First-principles data

Within r2SCAN and r2SCAN+rVV10, Ca₄BiSbO (No. 107) is found to have a largest Pockels coefficient of 2.39 pm/V, a largest n3r of 57.9 pm/V and a largest n3r over the permittivity along the field of 2.49 pm/V.